Calculated properties

Calculations on Bi2FeGaO6 in Cm with HSE06 yield a computed bandgap of 3.13 eV.

With r²SCAN, we obtain for Rh$_{5}$Ir$_{2}$Zn in I4/mmm an optical dielectric constant (real part, 633 nm) of -29 and an ε″(633 nm) of 35.